YInO<sub>3</sub>/KNbO<sub>3</sub> heterojunction, coherently strained to (001)-oriented KNbO<sub>3</sub>; a dielectric-dependent hybrid + spin-orbit coupling (remark: this method failed a lab check: barrier for electrons); conduction band offset of KNbO<sub>3</sub> with respect to YInO<sub>3</sub>: -1.940 eV
GaAs0.875P0.125/AlAs on GaAs(001); HSE06 + spin-orbit coupling; conduction band offset of AlAs with respect to GaAs<sub>0.875</sub>P<sub>0.125</sub>: 0.017 eV; valence band offset of GaAs<sub>0.875</sub>P<sub>0.125</sub> with respect to AlAs: 0.554 eV; calculated bandgap of GaAs<sub>0.875</sub>P<sub>0.125</sub>: 1.401 eV; calculated bandgap of AlAs: 1.971 eV
AlAs<sub>1−x</sub>Sb<sub>x</sub> (x = 0.5)/GaAs<sub>1−x</sub>Sb<sub>x</sub> (x = 0.3125) heterojunction, coherently strained to (001)-oriented InP; HSE06 + spin-orbit coupling; conduction band offset of GaAs<sub>0.6875</sub>Sb<sub>0.3125</sub> with respect to AlAs<sub>0.5</sub>Sb<sub>0.5</sub>: -0.542 eV; valence band offset of AlAs<sub>0.5</sub>Sb<sub>0.5</sub> with respect to GaAs<sub>0.6875</sub>Sb<sub>0.3125</sub>: -0.396 eV; calculated bandgap of AlAs<sub>0.5</sub>Sb<sub>0.5</sub>: 1.566 eV; calculated bandgap of GaAs<sub>0.6875</sub>Sb<sub>0.3125</sub>: 0.628 eV
In0.1875Al0.8125As0.125P0.875/In0.0625Al0.9375As0.625P0.375 on GaAs(001); HSE06 + spin-orbit coupling; conduction band offset of In<sub>0.0625</sub>Al<sub>0.9375</sub>As<sub>0.625</sub>P<sub>0.375</sub> with respect to In<sub>0.1875</sub>Al<sub>0.8125</sub>As<sub>0.125</sub>P<sub>0.875</sub>: 0.102 eV; valence band offset of In<sub>0.1875</sub>Al<sub>0.8125</sub>As<sub>0.125</sub>P<sub>0.875</sub> with respect to In<sub>0.0625</sub>Al<sub>0.9375</sub>As<sub>0.625</sub>P<sub>0.375</sub>: -0.134 eV; calculated bandgap of In<sub>0.1875</sub>Al<sub>0.8125</sub>As<sub>0.125</sub>P<sub>0.875</sub>: 2.012 eV; calculated bandgap of In<sub>0.0625</sub>Al<sub>0.9375</sub>As<sub>0.625</sub>P<sub>0.375</sub>: 1.980 eV